According to r²SCAN, Mg/Ta co-substituted AlN in the layered hexagonal phase, kept flat, with cation-site fractions of 16.7% and 8.33%, respectively (wz (0001) in-plane lattice, ε∥ = 0%, 1 SQS, Al₃₆Mg₈Ta₄N₄₈) (remark: not checked against measurements) has an energy relative to the wurtzite film of 324.7 meV per formula unit.